Experiment gives MgCr2O4 (Fd-3m) an ordered moment of 2.63 μB (for Cr, 4.2 K). GGA-PBEsol predicts that magnesiochromite (MgCr2O4) (remark: not the ground state) has a mh* (harmonic average over directions) of 3.069 m_0 and a largest local magnetic moment (spin contribution) of 2.835 μ_B.

GGA-PBE gives Na2CoSnO4 [C2/m] (+1% biaxial strain in the (001) plane) (remark: doubtful) a mh* (harmonic average over directions) of 6.995 m_0.

revPBE+D3 predicts that SnGeSi4O12 [#5] (biaxially strained by -1% in the (001) plane) has a mh* (harmonic average over directions) of 3.008 m_0.

r²SCAN predicts that Ga3Al2N5 [#160] (biaxially strained by -0.75% in the (0001) plane) has a mh* (harmonic average over directions) of 0.581 m_0, a strain energy Es of 1.947 meV per atom and an average in-plane stress (tensile positive) of -3.661 GPa.